MgZn4S2O3 in Cm, no. 8 by DFT (PBEsol) => V/N 14.5 Å³/atom
GaAl2InO6 in R3, no. 146 by DFT-LDA => V/N 9.6 Å³/atom